Simulation summary

Task: estimate the r²SCAN+D3(BJ) result for Mg$_{2}$ZnAs$_{2}$ (space group P3m1, no. 156).
Answer: onset of strong absorption (10 per μm) 2.318 eV, reflectance at 589 nm 36.24 %, refractive index at 589 nm 4.016, extinction coefficient at 589 nm 0.182, refractive index at 193 nm 1.225 and extinction coefficient at 193 nm 2.652

Task: estimate the DD-RSH-CAM result for K$_{2}$ScInO$_{4}$ (space group P-6m2, no. 187) (m/n superlattice, m = 2, n = 2).
Answer: onset of strong absorption (10 per μm) 6.554 eV, reflectance at 589 nm 7.981 %, refractive index at 589 nm 1.788, extinction coefficient at 589 nm 0.000, refractive index at 193 nm 2.148 and extinction coefficient at 193 nm 0.129